Simulation summary

α-cristobalite SiO2(101) with 4.9 single silanols per nm², etch step (*CH2)SiF(CH3)2 + H2O(g) → *CH3 + SiF(CH3)2(OH)(g) (H2O breaking the last Si-C back bond), 1.63 nm² cell by r2SCAN+rVV10 => HOMO level of the slab before the etch step (E<sub>vac</sub> = 0) -7.63 eV, slab LUMO energy vs. vacuum before the reaction step -1.11 eV, change in surface-normal dipole per cell at the TS vs. the pre-reaction surface (outward positive) -0.19 e Å